Calculated properties

formula  space group  theory  volume [Å³ per atom]
LiBa₄AgC₂O₁₀  I4̄2m, No. 121  HSE  14.6
InCdBiCl6  P312  GGA-PBEsol  30.9